{"formula": "ordered Ga0.25Al0.75As", "sg": "C2/m", "case": "under -1.2% of biaxial strain in the (11-20) plane", "xc": "DFT-PBEsol", "DOS within ~0.4 eV of E_F [states/eV per atom]": 0.293}